Computed values

| Compound | Symmetry | System | Functional | Remark | Result |
|---|---|---|---|---|---|
| CsKS | P4/nmm | - | PET-OMAD-S (machine-learned potential) | without LO-TO splitting | top optical phonon 183 cm⁻¹ |
| GeSi3 | P2/m | - | DFT-PBEsol | - | lowest optical phonon at the zone centre (negative if imaginary) 70.27 cm⁻¹ |
| PbRe2O6 | P-31m | - | SevenNet-l3i5 (machine-learned potential) | - | lowest optical phonon at the zone centre (negative if imaginary) 43.02 cm⁻¹ |
| Ag4Zn2Si2Se5S3 | P1 | - | PET-OMAD-S (machine-learned potential) | - | shear modulus (Hill average) 18.68 GPa; Young's modulus (Hill average) 50.76 GPa; highest zone-centre vibration of the computed cell 485.0 cm⁻¹; energy of mixing from Ag2ZnSiS4 and Ag2ZnSiSe4 in the Pc structure -1.426 meV/atom; Poisson's ratio (Hill average) 0.358; longitudinal speed of sound in a polycrystal 4.040 km/s |
| Zr4Se3S5 | Cm | - | DD-RSH-CAM | - | calculated band gap 1.4 eV |
| Ba4As2ClBr | P2/m | on the lattice of Sr4As2ClBr | DFT-r2SCAN | without LO-TO splitting | top optical phonon 176 cm⁻¹ |
| Ag2GaBSe4 | I-4 | - | DFT-HSE06 | - | calculated band gap 1.9 eV |
| Zn2Hg2SeTe3 | Pmm2 | - | N12 | - | bulk modulus 44 GPa |
| HfZrC | Pmn21 | at the lattice parameters of HfTiC | DFT-r2SCAN | doubtful: two programs disagree under PBEsol | mean distance to the nearest neighbour 2.179 Å; mean distance from the Zr site to its 3 nearest neighbours 2.226 Å |
| SrNi2Al | R-3m | - | DFT-PBEsol | - | elastic Debye temperature 314.3 K |
| MnHgS2 | Pmc21 | - | DFT-PBEsol | not the ground state | density of states within about 0.2 eV of the Fermi level 0.053 states/eV per atom; spin polarisation near the Fermi level 16.19 %; largest spin moment on one atom 4.180 μB |
| YHgO6I | P312 | - | MACE-MPA-0 (machine-learned potential) | without LO-TO splitting | top optical phonon 656 cm⁻¹ |